DFT results

At the sX-LDA level, Br3F (No. 36) shows a calculated lowest direct band-gap energy E_dir of 2.772 eV and a hole effective mass mh* harmonically averaged over directions of 1.964 m_0.

According to PET-OMAD-S (machine-learned potential), Ga4BNP4 (No. 160) (remark: without LO-TO splitting) has a top zone-centre optical mode of 710 cm-1.

According to r2SCAN, ZnTi5 (No. 187) (same cell size and shape as MgTi5) has a density of electronic states g(E) within roughly 0.2 eV on either side of the Fermi level of 0.882 states/eV per atom, an unscreened plasma energy averaged over polarisation directions of 3.159 eV, a Drude plasma frequency for light polarized in the basal plane of 3.713 eV, an ωp ∥ c of 1.540 eV, a ⟨ρλ⟩ (orientational average) of 17.61 10⁻¹⁶ Ω m² and a basal-plane ρλ of 12.87 10⁻¹⁶ Ω m².

According to PBEsol, Zr6PdSi2 (No. 189) has a C33 of 172.9 GPa, a C44 of 67.28 GPa, a VRH Poisson's ratio of 0.303, a polycrystalline longitudinal sound velocity of 5.574 km s⁻¹, an aggregate shear-wave velocity VS of 2.964 km s⁻¹ and a θD from the mean sound velocity of 367.2 K.

At the r2SCAN level, GdNi2B2C (I4/mmm) shows a calculated band gap of 0.0 eV.

According to r2SCAN, MoIrGe (No. 74) has a cell volume per atom of 15 Å³/atom.

According to PET-MAD-S 1.6 (machine-learned potential), Hf2Ge (No. 140) has a frequency of the lowest Γ-point optical mode (negative values denote imaginary frequencies) of 82.41 cm-1.

At the PBEsol level, Sc5YN6 (No. 164) shows a density of electronic states g(E) within roughly 0.4 eV on either side of the Fermi level of 0.043 states/eV per atom.